At the DFT-r2SCAN level, MgAlSi (Pnma) shows a magnetization M of 0.00 μ_B/atom.